First-principles data

[r2SCAN] Ca6LaTe8 (I4/mmm): density of states N(E) averaged over approximately EF ± 0.4 eV = 0.390 states/eV per atom
[r2SCAN] Ti5Se4 (I4/m), sodium atom occupying a titanium lattice site (7-fold site), 10% Na-doped: density of states N(E) averaged over approximately EF ± 0.4 eV = 0.748 states/eV per atom
[HSE06] YRh2Zn3 (P6/mmm), Ru substituting for Rh, 1 in 12: density of states N(E) averaged over approximately EF ± 0.4 eV = 0.420 states/eV per atom
[LDA] CoMg (Fd-3m), neutral cobalt monovacancy (site 1 of 2), periodic cell with 24 atoms: density of states N(E) averaged over approximately EF ± 0.4 eV = 1.103 states/eV per atom, spin polarization near EF = -47.01 %, net μ_spin per cell = 12.26 μB, highest spin moment of any atom = 1.372 μB